gaseous TeH(NHtBu), name: (tert-butylamido)hydridotellurium by ωB97X-D3(BJ) -> Hirshfeld charge on the Te atom 0.11 e, Hirshfeld charge on the lone H on the central Te -0.02 e, Hirshfeld charge on the tert-butylamido ligand -0.09 e